CsInCl2 [Cmcm], +4.5% shear strain between [100] and [001]; GGA-PBE; energy relative to the unstrained cell 0.285 meV/atom; shear stress 0.053 GPa
Mo2Se3Te [P3m1], +1% uniaxial strain along [11-20]; SevenNet-0+D3(BJ) (machine-learned potential); energy relative to the unstrained cell 0.565 meV/atom; uniaxial stress, positive in tension 0.856 GPa
Heusler MnNi2Ge [Fm-3m, #225], +1.5% [001] uniaxial strain; PET-OMat-S (machine-learned potential); energy relative to the unstrained cell -0.095 meV/atom; uniaxial stress, positive in tension -0.181 GPa
selenospinel CuRh2Se4, (110) biaxial strain, ε = +0.5%; CHGNet 0.3.0 (machine-learned potential); energy relative to the unstrained cell 0.131 meV/atom; mean in-plane stress, positive in tension 0.204 GPa
wurtzite MgTe [P63mc], +2% biaxial strain in the (11-20) plane; GGA-PBEsol; energy relative to the unstrained cell 4.296 meV/atom; mean in-plane stress, positive in tension 1.063 GPa
WMoS3Se [P3m1, #156], (0001) biaxial strain, ε = -1.6%; DFT-LDA; energy relative to the unstrained cell 8.909 meV/atom; mean in-plane stress, positive in tension -4.946 GPa
Pb2SSe [P2/m], -1% biaxial strain in the (010) plane; GGA-PBEsol; energy relative to the unstrained cell 1.821 meV/atom; mean in-plane stress, positive in tension -1.092 GPa
Ba3ZrTi2O9 (barium zirconium titanium oxide) [P4/mmm, #123], +3% shear deformation between [100] and [001]; PET-OMat-S (machine-learned potential); energy relative to the unstrained cell 4.020 meV/atom; shear stress 3.107 GPa
TiHfCN [R3m, #160], +1% uniaxial deformation along [11-20], cell otherwise fixed; PET-MAD-S 1.6 (machine-learned potential); energy relative to the unstrained cell 1.465 meV/atom; uniaxial stress, positive in tension 4.352 GPa
Ca4ZnO5 (calcium zinc oxide) [I4/mmm, #139], +0.8% [001] uniaxial strain; PET-OMat-S (machine-learned potential); energy relative to the unstrained cell 0.430 meV/atom; uniaxial stress, positive in tension 1.277 GPa
Mg2TiSiO6 [R3], -1% uniaxial strain along [1-100]; PET-MAD-S 1.6 (machine-learned potential); energy relative to the unstrained cell 0.951 meV/atom; uniaxial stress, positive in tension -3.222 GPa
Ba2PCl [R-3m, #166], +4.5% uniaxial deformation along [1-100], cell otherwise fixed; PET-OMat-S (machine-learned potential); energy relative to the unstrained cell 11.47 meV/atom; uniaxial stress, positive in tension 2.195 GPa
WMo6C7 [Cm], -2% biaxial strain in the (100) plane; PET-OMat-S (machine-learned potential); energy relative to the unstrained cell 19.66 meV/atom; mean in-plane stress, positive in tension -15.56 GPa
SrSnO3 (strontium stannate) [Imma, #74], +2.4% uniaxial deformation along [100], cell otherwise fixed; rigid-ion Morse (force field); energy relative to the unstrained cell 6.241 meV/atom; uniaxial stress, positive in tension 6.053 GPa
V2InC (vanadium indium carbide) [P6_3/mmc, #194], (0001) biaxial strain, ε = -1.5%; SevenNet-l3i5 (machine-learned potential); energy relative to the unstrained cell 4.936 meV/atom; mean in-plane stress, positive in tension -4.007 GPa
Hg-Zn-Al compound HgZnAl6 [P4/mmm, #123], (110) in-plane biaxial strain of +2.4%, no out-of-plane cell relaxation; GGA-PBEsol (remark: doubtful); energy relative to the unstrained cell 10.15 meV/atom